Task: estimate the r²SCAN+rVV10 result for a shorted capacitor of polar (Pca21) Hf0.5Zr0.5O2 (001) between Pt(111) electrodes (8 cation planes thick, ordered alloy, fcc Pt strained to fit the film, abrupt single-domain model, polarization counted from cubic fluorite, polarized from bottom to top, with one O moved from the film's outermost layer into the electrode at the top interface, one per 53 Å², neutral cell, planes counted from the interface that the polarization points away from) (remark: not checked against measurements; the electrode is strained by up to 5.7%).
Answer: defect-induced band-edge shift in cation plane 7 (referenced to EF) -0.43 eV and defect-induced band-edge shift in cation plane 8 (referenced to EF) -0.32 eV

Task: estimate the r²SCAN result for Cd on a lattice site in hexagonal Ru (P6_3/mmc).
Answer: relaxation volume in a 216-site supercell 5.2 Å³, distance from the point-defect atom to the closest ruthenium atom 2.72 Å and QTAIM charge of the Cd defect atom 0.26 e